Calculations on the (11-20) surface of TiNi3Al2 in P-3m1 with the study of adsorption in HSE06 (starting from r2SCAN's structures) yield an E$_{ad}$ of H using HSE06 of -0.67 eV, an E$_{ad}$ of N using HSE06 of -1.14 eV and a HSE06 adsorption energy difference ΔE_H* − ΔE_N* of 0.47 eV. With the study of adsorption in HSE06 (starting from r2SCAN's structures), we obtain for the (101) Ni2W(CN)8 surface in I4/mcm, tetragonal an E$_{ad}$ of H using HSE06 of -1.43 eV. With the study of adsorption in HSE06 (starting from r2SCAN's structures), we obtain for the (11$\bar{1}$) Rb$_2$VSe$_3$ surface in No. 12 (slab: large) an E$_{ad}$ of H using HSE06 of -0.03 eV. Calculations on the (101) alpha-Pt$_2$Si surface with the study of adsorption in HSE06 (starting from r2SCAN's structures) yield an E$_{ad}$ of H using HSE06 of 0.03 eV, an E$_{ad}$ of S using HSE06 of -0.31 eV and a HSE06 adsorption energy difference ΔE_H* − ΔE_S* of 0.33 eV.